Simulation summary

1. the reaction HI* → H* + I* on Si-terminated NbSi2(10-12) precovered with 7.8 F per nm², 1.53 nm² cell: harmonic transition-state theory on optB88-vdW//rev-vdW-DF2 (remark: the same calculation in rev-vdW-DF2 missed its lab check on clean surfaces' barriers; the surface itself rearranges; the layer rearranges into a lower form than its reference; the layer has a lower arrangement that the search missed; the barrier may be too high, as the path starts above the reactants' lowest state; counts from the reactant's rearranged layer; the top may be too high, as its layer is in a higher form than the reactant's) log10 of the forward rate constant in s⁻¹ (200 °C) 4.5, log10 of the forward rate constant in s⁻¹ (300 °C) 6.0, log10 of the forward rate constant in s⁻¹ (400 °C) 7.0